compound & system & theory & volume [Å³/atom] \\
\hline
cabriite (Pd$_{2}$CuSn) & 4 GPa & DFT (PBEsol) & 15 \\